First-principles data

At the r2SCAN+rVV10 level, BeBrCl [Ima2] (remark: doubtful: it includes the strain energy of another functional's geometry) shows a formation energy referenced to the Ibam phases of BeBr₂ and BeCl₂ of 2.713 meV/atom.